DFT results

When Hg4Po3Te (Pm-3m) is calculated with PET-MAD-S 1.6 (machine-learned potential), the incompressibility is 47 GPa.
We ran MACE-MPA-0 (machine-learned potential) on Ca2Ta2NiPd11 (I4/mmm) and found that its incompressibility is 145 GPa.
When Mg4Pd2Ag3 (P-3m1) is calculated with DFT (PBEsol), the incompressibility is 89 GPa.
When MgCd2S2Te (Cm) is calculated with SevenNet-0 (machine-learned potential), the incompressibility is 44 GPa.
We ran EAM (force field) on TiTa2Mo6 (P-31m) and found that its incompressibility is 223 GPa.
We ran MACE-MPA-0 (machine-learned potential) on CsBiSSe (R3m) and found that its incompressibility is 33 GPa.
We ran PET-OMat-S (machine-learned potential) on CuHg3Co4S8 (R-3m) and found that its incompressibility is 75 GPa.
When Lu4S5O3 (Cm) is calculated with DFT (r2SCAN), the incompressibility is 87 GPa.
When Mg6Y2Zr (P6/mmm) is calculated with PET-OMat-S (machine-learned potential), the incompressibility is 43 GPa.
We ran PET-MAD-S 1.6+D3(BJ) (machine-learned potential) on K2In2AsP (P-1) and found that its incompressibility is 31 GPa.
When Ga8TeSe3S4 (Cm) is calculated with rVV10, the incompressibility is 31 GPa.
We ran MACE-MPA-0 (machine-learned potential) on Co2CuAl4 (I4/mmm) and found that its incompressibility is 121 GPa.
We ran DFT (r2SCAN) on Cu2Ag7 (P-31m) and found that its incompressibility is 112 GPa.
When BeCdSn2P4 (I-4) is calculated with PET-OMat-S+D3(BJ) (machine-learned potential), the incompressibility is 69 GPa.
We ran PET-MAD-S 1.6 (machine-learned potential) on SrCa2Cu9 (C2/m) and found that its incompressibility is 71 GPa.
We ran DFT (PBEsol) on Sc9ZrIn2 (P4/mmm) and found that its incompressibility is 66 GPa.
When AgAl5 (P-3m1) is calculated with PET-OMAD-S (machine-learned potential), the incompressibility is 87 GPa.
We ran MACE-MPA-0 (machine-learned potential) on SrRhO6I (P312) and found that its incompressibility is 79 GPa.
We ran DFT (PBEsol) on Y2AlN3 (C2/m) and found that its incompressibility is 154 GPa.
We ran DFT (PBEsol) on Fe2PdB2 (P4/mbm) and found that its incompressibility is 243 GPa.
We ran DFT (PBEsol) on BaIrGe (P4/nmm) and found that its incompressibility is 26 GPa.
When PdAu2In3Sn (P-1) is calculated with PET-OMAD-S (machine-learned potential), the incompressibility is 66 GPa.
We ran DFT (PBEsol) on ReIr4 (I4/m) and found that its incompressibility is 389 GPa.
When Ca4GeTe4Se (I4) is calculated with PET-OMAD-S (machine-learned potential), the incompressibility is 40 GPa.